compound	symmetry	system	theory	result
Zr3Sc2Zn	P4/mmm, No. 123	-	HSE	D(E) averaged from about 0.2 eV below to about 0.2 eV above EF 0.946 states/eV per atom; Hill shear modulus 36.63 GPa; Young's modulus (Voigt–Reuss–Hill average) 95.51 GPa; elastic stiffness constant C11 128.9 GPa; elastic stiffness constant C12 45.67 GPa; elastic stiffness constant C13 68.39 GPa
Pt3TeSSe4	P3m1, No. 156	biaxially strained by -1% in the (0001) plane	r²SCAN+D3(BJ)	D(E) averaged from about 0.2 eV below to about 0.2 eV above EF 0.172 states/eV per atom; strain energy Es 2.135 meV/atom; average in-plane stress (σxx + σyy)/2 (tensile > 0) -1.626 GPa